4H-SiC, K-for-C substitution, 4H, C(h) site, charge state +1, 2 unpaired electrons, free-carrier scattering neglected, defect concentration 1×10²⁰ cm⁻³, directionally averaged by PBEsol (partly with r²SCAN force constants) + T-matrix and Boltzmann transport (remark: the same calculation in r2SCAN missed its lab check on dopants that give free carriers; the defect's scattering is probably a little low; leaves out scattering by the defect's spin or reorientation; from a small supercell, whose images affect the defect strongly; sensitive to a small gap between the defect's levels) → relative reduction in κ<sub>ph</sub> (300 K) 67 %, excess thermal resistivity at 300 K 4.7 m K/kW
β-Si3N4 (P63/m), interstitial Na, charge +1, no free-carrier scattering, 1e20 defects/cm³, averaged over directions by r²SCAN + T-matrix and Boltzmann transport (remark: this method missed its lab check on dopants that give free carriers; the defect's scattering is probably a little low; this method makes the pure crystal's conductivity far too high; a defect's relative effect may be much too large; rough, as an atom is too loosely held to be harmonic) → relative reduction in κ<sub>ph</sub> (300 K) 27 %
Si-I, substitutional Se dopant, neutral defects at 1e20 cm⁻³ by PBEsol (partly with r²SCAN force constants) + T-matrix and Boltzmann transport (remark: the same calculation in r2SCAN missed its lab check; rough, as its electronic state depends on the k-points; the force constants are rough; sensitive to a small gap between the defect's levels) → relative reduction in κ<sub>ph</sub> (300 K) 56 %, excess thermal resistivity at 300 K 9.6 m K/kW
wurtzite GaN (P63mc), Mn on Ga's site, charge +2, 2 unpaired electrons, no free-carrier scattering, 1e20 defects/cm³, averaged over directions by r²SCAN + T-matrix and Boltzmann transport (remark: this method missed its lab check on dopants that give free carriers; the defect's scattering is probably a little low; leaves out scattering by the defect's spin or reorientation; the change in the bonds probably reaches beyond the atoms calculated) → relative reduction in κ<sub>ph</sub> (300 K) 35 %, excess thermal resistivity at 300 K 2.2 m K/kW